First-principles data

cubic intermetallic Ni2CoSn (Fm-3m)
functional: rSCAN
formation energy: 0.04 eV atom⁻¹

BaNbIr6Si4 (P6/mmm)
functional: PBE
remark: doubtful: it includes the strain energy of another functional's geometry
formation energy: -0.33 eV atom⁻¹

rhombohedral ordered Ge0.2Si0.8 (R3m), +2% (10-10) biaxial strain
functional: RPBE
calculated Eg (direct): 1.198 eV

hexagonal magnesium indium iron oxide (Mg4InFeO7) (P6_3/mmc)
functional: PBE+U
volume per atom: 12.3 Å³/atom